First-principles data

WRh2Al3 in P4/mmm by vdW-DF-cx → density of electronic states g(E) within roughly 0.2 eV on either side of the Fermi level 0.630 states/eV per atom